DFT results

According to hybrid DFT (HSE06), a (110) slab of Ru3Ti5 (thickness ≈ 9 Å, Fe substituted for the outermost Ru) has a work function Φ of 4.24 eV. At the DFT (PBEsol) level, F substituting for O (site 4 of 4) in Ba2Nb5O9 in P4/mmm (1 in 18) shows a substitution energy E_sub of 1.25 eV. According to DFT (r2SCAN), the Al2Ti(100) surface in Pmmn (film thickness 6.2 Å) has a mean nearest-neighbour (NN) spacing of 2.720 Å, a geometric slab thickness excluding atomic radii of 4.448 Å and a smallest interatomic separation of 2.686 Å. According to HSE03, the AgSSe2SrY(110) surface in Cmcm (film thickness 11.8 Å) has an ionisation energy of 5.41 eV.